Compound & Symmetry & System & Method & Calculated bandgap energy [eV] \\
\hline
MgTiTa(110) surface & P4/nmm, tetragonal & thickness t = 4.6 Å & PBEsol & 0.00 \\
CBiO$_3$ & R$\bar{3}$m, rhombohedral & 2D sheet, 2 monolayers & rev-vdW-DF2 & 2.21 \\
RuCu$_4$Ni$_4$ & I4/mmm, tetragonal & - & HSE06 & 0.00 \\
Y$_2$Ga$_3$ScN$_6$ & C2, monoclinic & - & AM05 & 1.36 \\
NaCd$_4$As$_3$(11$\bar{2}$0) surface & R$\bar{3}$m, rhombohedral & thickness t = 6.7 Å & SOGGA & 0.00 \\
Ca$_2$YAu$_2$AgIn$_3$(010) surface & Amm2, orthorhombic & thickness t = 6.8 Å & HSE06 & 0.00 \\
Ti$_4$RuAg(110) surface & P4/mmm, tetragonal & thickness t = 6.4 Å & HSE06 & 0.00 \\
Hf$_3$TaNb$_2$C$_6$(010) surface & C2/m, monoclinic & thickness t = 4.8 Å & r²SCAN+SOC & 0.00 \\
SrCuBi & P-6m2 & - & PBEsol & 0.00 \\
HfSiC$_2$(010) surface & Pmc2$_1$, orthorhombic & thickness t = 12.4 Å & GW (G₀W₀@r²SCAN) & 1.05 \\
Mo$_5$Ag(110) surface & C2/m, monoclinic & thickness t = 7.7 Å & BEEF-vdW & 0.00 \\
Ba$_2$NiB$_2$O$_6$ & C2/m, monoclinic & - & PBEsol+DMFT & 5.51 \\
CuC$_3$NH$_4$I & P$\bar{1}$, triclinic & - & rVV10 & 0.98 \\
Ba$_2$AuCu(11$\bar{2}$0) surface & R3m, rhombohedral & thickness t = 4.5 Å & HSE06 & 0.00 \\
TaNb$_2$W$_4$Cr & C2/m, monoclinic & - & HSE06 & 0.00 \\
SrScAgTe3 & P21/m & (100) surface, 16.2 Å film & HSE06 & 1.22 \\
K$_2$MgCoH$_6$(11$\bar{2}$0) surface & P$\bar{3}$m1, trigonal & thickness t = 5.7 Å & HSE06 & 0.00 \\
Ti$_2$RuNiSb$_2$ & I$\bar{4}$2d, tetragonal & - & HSE06 & 0.77 \\
SrScAs & I4/mmm & (100) surface, 8.7 Å film & HSE06 & 0.00 \\
calcium silver nitride (Ca2AgN) & Cmcm, No. 63 & (001) slab, thickness t = 7.3 Å & PBEsol & 0.00 \\
LaAg2Zn & R-3m & (10-10) surface, 7.9 Å film & HSEsol+SOC & 0.00 \\
Au2AsPO8 & C2 & - & HSE06 & 3.63 \\
ZrNbNiP & P21/m & (010) surface, 3.6 Å film & PBEsol+DMFT & 0.00 \\
Hf$_2$ZrTiTe$_8$ & C2/m, monoclinic & - & HSE03 & 0.00 \\